DFT results

With r2SCAN+rVV10, we obtain for V_O near the orthorhombic Hf0.5Zr0.5O2(100)/amorphous SiO2 interface (0.7 Å into the orthorhombic Hf0.5Zr0.5O2 from interface 1, total charge 0, reaction: the O vacancy + H2 → 2 H on its cations) (remark: one path at one site in one model; the start was held apart, and is no minimum; the H2 is bound to the site; not checked against measurements) an energy of reaction (final minus initial state) of -1.99 eV.

Calculations on a near-interface N dangling bond with two Si back bonds for Si3N4 on polar-oriented GaN (2.4 Å into the amorphous Si3N4 from interface 2, the N face, (000-1), of GaN against Si3N4, total charge 0, reaction: N-H + H′2 → N-H′ + HH′) with RPBE (remark: one path at one site in one model; an end point may not be fully relaxed; the path dips below its start; not checked against measurements) yield an energy of reaction (final minus initial state) of 0.00 eV.

Calculations on silicon dangling bond with two Si neighbors and one O neighbor, near the interface of a HfO2/SiO2 bilayer on Si(001) (0.6 Å into the Si from interface 1, the upper (001) face of Si against SiO2, total charge 0, reaction: Si• + H2S → Si-SH + H) with r2SCAN meta-GGA (remark: one path at one site in one model; the released atom ends up bonded, not free; not checked against measurements) yield an energy of reaction (final minus initial state) of -1.05 eV.

With HISS, we obtain for a Si dangling bond (backed by three C) near the interface of SiO2 on 4H-SiC(1-100) (0.2 Å into the 4H-SiC from interface 1, total charge 0, reaction: Si• + H2 → Si-H + H) (remark: one path at one site in one model; the end was held apart, and is no minimum; the same calculation in HSE06 missed its lab check) an energy of reaction (final minus initial state) of 0.91 eV.

With HISS, we obtain for regular Si-Si bond near the Si4O5N2/Si(001) interface (0.1 Å into the amorphous Si4O5N2 from interface 2, total charge 0, reaction: among the atoms of Si-Si + H2O, a step that breaks Si-Si and O-H and forms Si-H, Si-O and Si-H) (remark: one path at one site in one model; not checked against measurements) an energy of reaction (final minus initial state) of 1.64 eV.

Calculations on regular hafnium-oxygen bond near the interface of amorphous HfO2 on amorphous InGa3Zn2O8 (1.6 Å into the amorphous HfO2 from interface 2, total charge 0, reaction: Hf-O + HF → Hf-F + H-O) with r2SCAN+rVV10 (remark: one path at one site in one model; the start was held apart, and is no minimum; not checked against measurements) yield an energy of reaction (final minus initial state) of -1.10 eV.

With RPBE, we obtain for a Si dangling bond (backed by two Si and one Ge, a centre of the Pb family) near the interface of SiO2 on Si0.75Ge0.25(001) strained to Si (0.9 Å into the Si0.75Ge0.25 from interface 1, total charge 0, reaction: Si-H → bare Si + H in a nearby bond) (remark: one path at one site in one model; the products have a lower arrangement; the same calculation in HSE06 missed its lab check) an energy of reaction (final minus initial state) of 1.84 eV.

Calculations on the AsGaIn≡As• defect near the interface of Al2O3 on As-ended In0.5Ga0.5As(001) (1.3 Å into the In0.5Ga0.5As from interface 1, the upper As-terminated (001) face of In0.5Ga0.5As against Al2O3, total charge 0, reaction: As• + H2O → As-OH + H) with LC-ωPBE (remark: one path at one site in one model; the released atom ends up bonded, not free; an end point may not be fully relaxed; may include a change elsewhere in the stack; the path dips below its start; not checked against measurements) yield an energy of reaction (final minus initial state) of 1.04 eV.